First-principles data

| Formula | Symmetry | Functional | Density of states within about 0.2 eV of the Fermi energy [states/eV per atom] |
|---|---|---|---|
| RhPtO4 | Cmmm | vdW-DF | 0.779 |